compound, space group, system, functional, remark, result
Cl at the coincidence boundary between Mo (001) and TiN (001), -, "A = 0.79 nm² per solute, coincidence lattice of 8:9 surface meshes, azimuthal rotation 45°, TiN strained by -0.7% and -0.7%", r²SCAN, "not checked against measurements; an idealized interface, with no sites tried inside the TiN", "minimum segregation energy over all sites, relative to a substitutional site in bulk Mo (negative if bound) -3.34 eV"
reaction N2H4* → 2 NH2* on Mo(110) precovered with 1.1 PhEt per nm², -, "1.75 nm² cell, PhEt: ethylbenzene", r2SCAN+rVV10//rev-vdW-DF2, not checked against measurements, energy of reaction with all species adsorbed separately -2.91 eV
slab of AlN(0001) with NH3 on one quarter of the topmost Al atoms and NH2 on all the others, -, "etch step *Al + *NH2 + HI(g) → *Al-I + NH3(g) (HI turning NH2 into NH3), computational cell spanning 1.00 nm² in the surface plane", rev-vdW-DF2//r2SCAN+rVV10, not checked against measurements; a higher saddle may lie on the way; the polar slab has an unscreened field; the saddle covers only a later part of the step; the saddle may be that of another motion, kinetic barrier from the starting point of the reaction pathway 0.39 eV; ΔE‡ measured from the separated reactants -0.09 eV
the reaction CC(O)O* → CO2* + C* on Ir(111), -, -, RPBE//rev-vdW-DF2, not checked against measurements, energy of reaction with all species adsorbed separately -0.51 eV
second transition state for In–O bond cleavage in In(OH)F(H2O)-OIn(OH)2(H2O) (In2O3 cluster model) by HCl in aqueous solution, -, "3 further explicit waters, etchant at 1 mol/L, its parts already together, a path on which the metal first binds the new group; at this point: In-O breaks", B3LYP-D4/C-PCM, -, interatomic distance r(In-O) for the bond to the departing group 2.972 Å; imaginary frequency magnitude 96 cm⁻¹
"aqueous Si–N cleavage in a silicon nitride cluster model (ring SiF2NH(SiH2NH)2, site SiF2-NH, etching species HF2⁻)", -, "associative attack at 1 molar etchant, with 3 more water molecules included explicitly", ωB97M-V/SMD//B3LYP-D4, this method missed its lab check; ωB97M-V's Si-N barriers are far below those from measured etch rates, maximum Gibbs energy rise from the reactants or any minimum to a later transition state at 25 °C 58.9 kJ mol⁻¹; log10 of the Eyring rate constant per bond (s⁻¹) at 25 °C and 1 M etchant 2.5; Eyring log(k2/M⁻¹ s⁻¹) per bond at 25 °C and infinite dilution 2.5
wurtzite AlN with Be on 16.7% of the cation sites and Hf on 16.7% of the cation sites, -, "stress-free, one quasi-random Al32Be8Hf8N48 cell, single domain", LDA, the same calculation in r2SCAN+rVV10 missed its lab check, "piezoelectric modulus d33 16.8 pm/V; piezoelectric modulus d31 -6.3 pm/V; piezoelectric modulus d15 -2.0 pm/V; effective thin-film piezoelectric constant d33,f, clamped in plane, along c 10.18 pm/V"
Al2Y, #227, O_{i} center, PBEsol + defect scattering theory, not checked against measurements, Δρ0/c in the dilute limit 32.0 μΩ cm per at.%
amorphous SiO2 with 4.1 OH per nm², -, "reaction O-H* + Mo(C6H6)2 → O-Mo(C6H6)(C6H6·H)*, 1.45 nm² cell", r2SCAN+rVV10, this method missed its lab check on barriers; a lower path may exist; one patch of a glass that a learned potential made; the slab has a lower form, activation barrier from the adsorbed state 1.08 eV
wurtzite Al0.83Sc0.17N with Lu on 8.33% of the cation sites, -, "stress-free, one quasi-random Al36Sc8Lu4N48 cell, single domain", r2SCAN+rVV10, -, "clamped-ion piezoelectric coefficient e33 -0.49 C/m²; e33, ionic part 2.66 C/m²; unrelaxed-ion elastic constant C33 389 GPa"
2H-molybdenum disulfide, #194, "H_{i}-Cl_{S}, 2H structure with measured lattice constants, Cs-symmetric defect in charge state 0", r²SCAN, -, H-Mo bond distance at the defect site 1.618 Å; total spin moment m_spin 0 μB
RbHg2, Imma, "r2SCAN structure, axes a < b < c", LAK, -, "(ρ₀λ)_a, constant mean free path 20.2 ×10⁻¹⁶ Ω m²; product of bulk resistivity and electron mean free path for current along b, with constant mean free path 19.7 ×10⁻¹⁶ Ω m²; c-axis ρ₀λ figure of merit in the constant-mean-free-path approximation 27.2 ×10⁻¹⁶ Ω m²; ρ×λ figure of merit (constant mean free path, from the isotropic average of the conductivity tensor) 21.9 ×10⁻¹⁶ Ω m²"
cyclo[C(CH2CH3)CH2CH2CH2CH2CH] adsorbed on Ru(10-11), -, -, optB88-vdW//rev-vdW-DF2, the same calculation in rev-vdW-DF2 missed its lab check on binding energies, Gibbs adsorption energy within the harmonic approximation at 200 °C and 10 Pa -0.24 eV; Gibbs adsorption energy within the harmonic approximation at 300 °C and 10 Pa 0.04 eV; Gibbs adsorption energy within the harmonic approximation at 400 °C and 10 Pa 0.32 eV
Si (silicon), -, "V_{Si}-Se_{Si}, charge -1, spin 1/2, about Cs symmetry, nucleus: Se with 3 Si at 2.43 Å, part of the defect, 3.61 Å from the atom with the most spin", DD-PBE0 on HSE06 geometries, sensitive to the k-mesh, integrated spin magnetization in the atom's Voronoi volume 0.009 electrons
gaseous Mo(PMe3)2⁺, -, "sextet, cation of: bis(trimethylphosphine)molybdenum", B2GP-PLYP-D3(BJ)//ωB97X-D3(BJ), -, electronic energy of the quartet relative to the sextet 0.66 eV
the gas-phase dissociative ionization e⁻ + Sn(allyl)2 → Sn(allyl) + allyl⁺ + 2 e⁻, -, -, r2SCAN-D4//ωB97X-D3(BJ), not checked against measurements, reaction threshold energy from thermochemistry at 0 K 9.87 eV
Al in place of one Cu atom 3.5 Å below the Al-terminated θ-CuAl2(001) surface, -, -, rev-vdW-DF2, -, Al height above the topmost atoms of the clean surface -3.42 Å; off-site displacement of Al 0.05 Å; r(Al–nearest Cu) 2.41 Å; nearest Al–Al distance for the Al atom 2.67 Å; partial charge on Al from Bader analysis 0.03 e; max. host atom displacement 0.14 Å
β-silicon nitride, -, "Rh_{i} center, most stable geometry for each charge state", r²SCAN, not checked against measurements, "(+/0) level relative to the valence band maximum 2.52 eV; dε(+1/0)/dP, referenced to the VBM 1 meV/GPa; linear pressure coefficient of E_CBM − ε(+1/0) 13 meV/GPa"
Rh(C2H5)F3 on the mixed aluminum/rhodium-terminated RhAl (110) surface, -, -, rev-vdW-DF2, -, sum of net atomic Bader charges over the adsorbate -1.92 e; work function change upon adsorption at one adsorbate per 1.01 nm² -0.07 eV; largest harmonic frequency of the adsorbed species 3015 cm⁻¹
the reaction Mo(Cp)* + H* → Mo* + CpH* on Si-terminated Mo3Si(110), -, -, harmonic transition-state theory on r2SCAN+rVV10//rev-vdW-DF2, "the same calculation in rev-vdW-DF2 missed its lab check on barriers; a lower minimum lies just before the saddle; only an estimate, as no saddle converged", log10 of the forward reaction rate per site in s⁻¹ at unit coverages and 200 °C -18.3; log10 of the forward reaction rate per site in s⁻¹ at unit coverages and 300 °C -12.7; log10 of the forward reaction rate per site in s⁻¹ at unit coverages and 400 °C -8.7
"SiBr2N(CH3)2(ads) on Si-terminated WSi2(112), tetragonal phase", -, -, rev-vdW-DF2, -, sum of net atomic Bader charges over the adsorbate -0.50 e; work function change upon adsorption at one adsorbate per 1.24 nm² -0.50 eV; largest harmonic frequency of the adsorbed species 3049 cm⁻¹
baddeleyite-type hafnium oxide, -, "N_{O}-Al_{Hf}, charge +1, spin 1/2, on the O site with 3 Hf at a mean 2.08 Å, about C1 symmetry, nucleus: O with 3 Hf at 2.05 to 2.13 Å, 2.64 Å from the atom with the most spin", DD-PBE0 on HSE06 geometries, this charge is never the stable one, "a_iso(¹⁷O) -13.1 MHz; oxygen-17 anisotropic hyperfine constant b, defined by A∥ = a + 2b -3.13 MHz; integrated spin magnetization in the atom's Voronoi volume 0.020 electrons"
MgO (magnesium oxide), -, "V_{O}-B_{Mg}, most stable geometry for each charge state", r²SCAN, the supercell may bias an open shell's anisotropy; not checked against measurements, "lowest principal elastic dipole moment at charge +2 and EF = Ev (positive sign: defect expands the lattice) 2.9 eV; intermediate principal value of the elastic dipole tensor (positive = expansive) for charge state +2, Fermi level at the VBM 5.1 eV; elastic dipole tensor, max. principal value (q = +2, EF at VBM, > 0 for expansion) 10.6 eV"
CHOH* decomposition to CH* + OH* on an Ni-terminated δ-Ni2Si(100) slab with axes labelled so that b < a < c, -, -, RPBE//rev-vdW-DF2, -, activation barrier relative to the adsorbed reactant 0.99 eV
decomposition of surface-bound CF into carbon and F adatoms on W(110), -, -, r2SCAN+rVV10//rev-vdW-DF2, not checked against measurements, energy of reaction with all species adsorbed separately -1.50 eV
the 180° domain wall on (010) in polar orthorhombic (Pca21) ZrO2, -, "with the tetragonal pattern reversed and the polar layers shifted by half a cell, strained across the polar axis by +3% along a and 0% along b", r²SCAN, not checked against measurements; the cell's two walls may interact, "domain-wall energy 284 mJ/m²; barrier for rigid one-step wall motion, O staying in its cation tetrahedron 541.5 mJ/m²"
"initially bare bixbyite In2O3(111), after replacing 1.7 O per nm² by 2 Br each", -, 1.78 nm² cell, HSE06//r2SCAN+rVV10, -, "highest occupied energy level in the top half of the slab with respect to vacuum -8.10 eV; lowest empty level of the top half of the slab, measured from vacuum -5.24 eV"
isolated system of one neutral oxygen atom and one neutral tantalum atom, -, "lowest-energy state found, separate α and β spatial orbitals", scalar-relativistic r2SCAN, -, net number of unpaired electrons at 0.2 Å 1; net number of unpaired electrons at 0.25 Å 1; net number of unpaired electrons at 0.3 Å 1; net number of unpaired electrons at 0.35 Å 1; net number of unpaired electrons at 0.4 Å 1; net number of unpaired electrons at 0.45 Å 1
heavily doped InGaZnO4 (R3m) in which 1.4×10²¹ fluorine atoms per cm³ replace 2.78% of the oxygen atoms, -, "crystal with Ga and Zn in separate layers, periodic array of neutral dopants, site beside 1 Ga and 3 Zn, at the undoped r2SCAN lattice, site symmetry m, no spin-orbit coupling", TASK on r2SCAN geometries, "not checked against measurements; another form is close in energy, and other methods may prefer it", "EV(doped) − EV(undoped) with the host cores aligned -0.116 eV; unfolded weight at the valence band edge Ev 86 %; F character of the VBM 0.3 %; CBM energy of the doped crystal relative to the pristine CBM, after alignment at the host cores -0.118 eV; spectral weight retained by the conduction band edge 99 %; F contribution to the conduction band minimum 0.4 %"
Si-N bond breaking by F⁻(aq) in SiBN modeled as a Si(NH2)3-NHBH2 cluster, -, "associative attack at 1 molar etchant, with 3 more water molecules included explicitly", ωB97M-V/SMD//B3LYP-D4, this method missed its lab check, "Gibbs free energy of the reactant complex relative to the separated reactants at 25 °C 26.0 kJ mol⁻¹; free energy of the Si–F bond-forming transition state TS1 relative to the isolated reactants at 25 °C 68.4 kJ mol⁻¹; free energy of the adduct intermediate relative to the isolated reactants at 25 °C 40.5 kJ mol⁻¹; G_rel of transition state 2 (H transfer and Si–N bond rupture, 25 °C, zero at the isolated reactants) 114.9 kJ mol⁻¹; Gibbs free energy of the product complex relative to the separated reactants at 25 °C -12.7 kJ mol⁻¹"
BN, F-43m, "interstitial H, charge -1", r²SCAN, -, d(H–N) for the 4th–6th nearest N atoms 1.87 Å; bond-stretching force constant k between H and its 4th through 6th closest N atoms 6.1 eV/Å²
amorphous InGaZnO4 with a low mass density of 5.53 g cm⁻³, -, "O atom (bonded to 1 In and 2 Ga; 3.68 Å from the defect) at interstitial H (charge -1; as H on metal; nearest metals Zn at 1.7 Å, In at 1.9 Å, Zn at 2.9 Å, In at 2.9 Å and In at 3.4 Å)", LAK on r2SCAN geometries, such values missed their lab check; a learned potential made the glass; usually not the lowest form at this charge, ¹⁷O quadrupole coupling C_Q (eQV_zz/h) 5.29 MHz